First-principles data

[PET-OMAD-S (machine-learned potential)] zinc-blende CdS: longitudinal wave speed cL in a polycrystal = 4.109 km s⁻¹, polycrystalline shear wave velocity = 1.837 km s⁻¹, Debye temperature derived from elastic moduli = 211.8 K; vs experimental value: CdS (hexagonal, class 6mm, P63mc): transverse speed of sound = 1800 m/s (piezoelectrically stiffened shear mode v4D); CdS (hexagonal, point group 6mm, P63mc): longitudinal speed of sound = 4.5 km/s (single crystal, extensional mode); CdS (wurtzite, P63mc): Debye temperature = 219.32 K (from elastic constants)